Calculated properties

- trigonal Tl2ZrF6 [P-3m1, No. 164]: r2SCAN+rVV10 heat of formation -3.2 eV per atom
- cubic LiCu2P [Fm-3m, No. 225]: r2SCAN meta-GGA heat of formation -0.2 eV per atom
- Au2BrCl [Pmmn]: r2SCAN+rVV10 heat of formation -0.1 eV per atom
- As2Te2S [R-3m]: r2SCAN+D4 heat of formation 0.0 eV per atom
- monoclinic Mg3NiZnSn3 [Cm, No. 8]: r2SCAN meta-GGA heat of formation -0.1 eV per atom
- RaBrF [P4/nmm]: r2SCAN meta-GGA heat of formation -3.4 eV per atom
- tetragonal PtCuBe2 [P4/mmm, No. 123]: DFT (PBEsol) heat of formation -0.4 eV per atom
- orthorhombic LaGaH [Cmcm, No. 63]: r2SCAN meta-GGA heat of formation -0.7 eV per atom
- Cd4Al6O12Se [I-43m]: r2SCAN meta-GGA heat of formation -2.6 eV per atom
- trigonal Y3RuTe2 [P-3m1, No. 164]: r2SCAN meta-GGA heat of formation -1.1 eV per atom
- tetragonal UOBr4 [I4/m, No. 87]: r2SCAN+D4 heat of formation -1.7 eV per atom
- tetragonal SrNi2As2 [I4/mmm, No. 139]: r2SCAN meta-GGA heat of formation -0.7 eV per atom